BaPtGe in #198; DFT-r2SCAN; density 8.59 g/cm³; energy above competing phases -177 meV/atom; cohesive energy 4.89 eV/atom; states at Fermi level 0.21 per eV per atom